First-principles data

a-SiO₂ (4.1 OH/nm²), reaction O-H* + Ru(tmm)(CO)3 → O-Ru(CO)3(tmm·H)* (Ru(tmm)(CO)3 = tricarbonyl(trimethylenemethane)ruthenium) at a full inhibitor layer of phenylphosphonic acid (bound by PhPO3H2 + OH* → PC6H6O3* + H2O; 3.4 per nm²), 10 Pa gas pressure, 1.45 nm² cell by transition-state theory on ωB97M-V//r²SCAN+rVV10 (remark: not checked against measurements; a surface atom is drawn up, over an unknown barrier; from a constrained structure, not a true saddle; one patch of a glass that a learned potential made; the slab has a lower form; with estimated vibrations) => log10 of the rate constant of the reaction from the adsorbed state in s⁻¹ (250 °C) -32.2
amorphous HfO2 with 6.7 OH per nm², reaction [C5H13O2Si]* + MoCl5 → Cl* + [C5H13O2Si]MoCl4* at a full inhibitor layer of trimethoxy(propyl)silane (bound by Si(nPr)(OMe)3 + H* → SiC5H13O2* + CH4O; 2.5 per nm²), 1.19 nm² cell, gas at 10 Pa by transition-state theory on rev-vdW-DF2//r²SCAN+rVV10 (remark: not checked against measurements; an unconfirmed saddle; one patch of a glass that a learned potential made; with estimated vibrations) => log10 of the rate constant of the reaction from the adsorbed state in s⁻¹ (400 °C) 0.7
clean W(110), reaction AlMe2(OiPr) → AlMe(OiPr)* + Me* (AlMe2(OiPr) = isopropoxodimethylaluminium) at a full inhibitor layer of aniline (bound by aniline → C6H6N* + ½ H2; 2.7 per nm²), 10 Pa gas pressure, 1.48 nm² cell by transition-state theory on optB88-vdW//r²SCAN+rVV10 (remark: not checked against measurements; an unconfirmed saddle; the inhibitors move aside, over an unknown barrier; the top may be a constrained point on the way into the layer; with estimated vibrations) => log10 of the rate constant of the reaction from the adsorbed state in s⁻¹ (250 °C) 0.0